| compound | symmetry | method | remark | result |
|---|---|---|---|---|
| K3F2Br | Immm | HSE06 | without LO-TO splitting | top optical phonon 220 cm⁻¹ |
| Rb2CaI3Cl | Immm | SevenNet-l3i5 (machine-learned potential) | - | bulk modulus 13 GPa |